LAK on r2SCAN geometries predicts that an In atom (bonded to 5 O at 2.07 to 2.34 Å) in amorphous-phase In$_2$O$_3$ (pristine, quenched model 1) (remark: such values missed their lab check, which had only other elements; a learned potential made the glass) has a quadrupole coupling C_Q of ¹¹⁵In of -149 MHz. LAK on r2SCAN geometries predicts that an In atom (bonded to 5 O at 2.04 to 2.37 Å) in amorphous InGaZnO4 (cooled at 3 K/ps) (defect-free, quenched sample 1) (remark: such values missed their lab check, which had only other elements; a learned potential made the glass) has a quadrupole coupling C_Q of ¹¹⁵In of -315 MHz.